First-principles data

[LAK on r²SCAN geometries] amorphous InGaZnO4 of low density (5.24 g/cm³), Zn atom (bonded to 4 O; 2.40 Å from the defect) at interstitial H (charge +1; as a hydroxyl; nearest metals Zn at 2.4 Å, In at 2.6 Å, Zn at 2.6 Å, Zn at 2.8 Å and In at 2.9 Å) (remark: such values missed their lab check; a learned potential made the glass): zinc-67 quadrupolar coupling C_Q = -28.1 MHz